Computed values

| formula | space group | case | experiment | method | remark | ionization potential [eV] |
|---|---|---|---|---|---|---|
| (010) monoclinic ZrO2 surface | - | 5.2 Å film | - | DFT (PBE) | - | 3.87 |
| (11-20) SnSi2CGe2 surface | P3m1 | 3.8 Å film | - | PBEsol+D3(BJ) | - | 4.94 |
| ScAlN2 | R-3m | (11-20) surface, 4.5 Å film | - | DFT (PBEsol) | - | 3.65 |
| W2S3Te | Pmn21 | sheet, 1 layer | - | HSE06@PBE | doubtful | 5.02 |
| InAlSbAs | P3m1 | (11-20) surface, 6.6 Å film | - | vdW-DF-C09 | - | 5.06 |
| (11-20) Mg2CdZnO4 surface | P3m1 | 8.3 Å film | - | hybrid DFT (HSE06) | - | 6.62 |
| PbSnSSe | R3m | (11-20) surface, 8.4 Å film | - | HSEsol | - | 4.81 |
| MgBrI | P3m1 | two-dimensional crystal, 3 layers | - | HSE06@PBE | doubtful | 6.78 |
| (0001) β-Si3N4 surface | - | 5.8 Å film | - | DFT (PBEsol) | - | 6.23 |
| (11-20) MgZn4S5 surface | R3m | 7.6 Å film | - | PBEsol+D3(BJ) | - | 6.10 |
| (110) LaSO surface | Cmce | 13.4 Å film | - | r2SCAN+D3(BJ) | - | 3.69 |
| GaPO4 | I-4 | (100) surface, 4.9 Å film | - | DFT (PBEsol) | - | 8.23 |
| molysite (FeCl3) | R-3 | two-dimensional crystal, 1 layer | - | rVV10 | not the ground state | 7.26 |
| (001) rock-salt TlI surface | - | 3.6 Å film | TlI (Cmcm): ionisation energy 5.6 eV (p-type) | SCAN | - | 5.59 |
| ZrSnS4 | - | (110) film, about 8 Å thick ({100} on the underlying cubic axes), with Te for the outermost S | - | DFT (PBE) | - | 5.58 |
| (11-20) CdZnTe2 surface | P3m1 | 9.0 Å film | - | PBE+D3(BJ) | - | 5.42 |